| Formula | Symmetry | Functional | Result | experimental value |
|---|---|---|---|---|
| CuCr₂C | Pmmn | PET-OMat-S (machine-learned potential) | Debye temperature (elastic) 412.4 K | - |
| AlZn₂AgSe₄ | I4̄2m | DFT (PBEsol) | Debye temperature (elastic) 249.2 K | - |
| TaSiGe | P3112 | HSEsol | Debye temperature (elastic) 499.3 K | - |
| Sc₃Se₂S | Immm | DFT (PBEsol) | Debye temperature (elastic) 398.6 K | - |
| Al₆W₅ | Cmmm | EAM (force field) | Debye temperature (elastic) 274.6 K | - |
| SnCd₂GePSb₃ | P1 | r2SCAN meta-GGA | Debye temperature (elastic) 219.6 K | - |
| MgCa₃C₆ | Pm | PET-MAD-S 1.6 (machine-learned potential) | Debye temperature (elastic) 438.1 K | - |
| CoB | Cmcm | DFT (PBEsol) | Debye temperature (elastic) 767.8 K | CoB (Pnma): Debye temperature = 696 K (calorimetric, low-temperature specific heat) |
| SnSi₂Ge₃ | Cmc2₁ | SevenNet-0 (machine-learned potential) | Debye temperature (elastic) 252.7 K | - |
| RhNi3Si2 | Pmc21 | DFT (PBEsol) | Debye temperature (elastic) 457.3 K | - |
| SnSi₈C | Cm | GFN1-xTB (tight binding) | Debye temperature (elastic) 456.1 K | - |
| NbW3 | Immm | MACE-MPA-0 (machine-learned potential) | Debye temperature (elastic) 366.6 K | - |
| Hf3TaSiGe | Aem2 | DFT (PBEsol) | Debye temperature (elastic) 372.3 K | - |
| SrPb₃O₄ | Cmmm | MACE-MPA-0 (machine-learned potential) | Debye temperature (elastic) 260.7 K | - |
| Zr₅S₂ | C2/c | DFT (PBEsol) | Debye temperature (elastic) 322.6 K | - |
| Cd₂BaK₂Te₄ | C2/m | DFT (PBEsol) | Debye temperature (elastic) 105.5 K | - |
| SnGe2SiS8 | P2 | DFT (PBEsol) | Debye temperature (elastic) 232.6 K | - |
| AgLaSrTe₃ | P2₁/m | DFT (PBEsol) | Debye temperature (elastic) 184.5 K; direction-averaged hole mass mh (harmonic mean) 0.396 m₀ | - |
| Y₃GeTe₂ | Immm | DFT (PBEsol) | Debye temperature (elastic) 283.3 K | - |
| KCsNH₅ | Cm | PET-MAD-S 1.6 (machine-learned potential) | Debye temperature (elastic) 198.1 K | - |
| Cu₃ZnO₄ | Pm3̄m | DFT (PBEsol) | Debye temperature (elastic) 418.4 K | - |
| Sc₆O₅ | C2/m | DFT (PBEsol) | Debye temperature (elastic) 664.2 K | - |
| LaBaGe₂ | Cmcm | MACE-MPA-0 (machine-learned potential) | Debye temperature (elastic) 208.3 K | - |
| Cd3Zn2Te5 | Cm | r2SCAN meta-GGA | Debye temperature (elastic) 184.0 K | - |